{"compound": "NbP", "space_group": "Fm-3m", "method": "r²SCAN", "remark": "doubtful: it includes the strain energy of another functional's geometry", "energy relative to the I41md phase [meV atom⁻¹]": 410.2}